Simulation summary

compound; space group; system; functional; result
orthorhombic TiNiSi(001) surface; Pnma, No. 62; thickness t = 10.4 Å; r2SCAN meta-GGA; work function 3.92 eV
Heusler TiAlRu2; Fm-3m, No. 225; substitutional Fe impurity at the Ru site, 1 out of 16; DFT (PBEsol); substitution energy 0.59 eV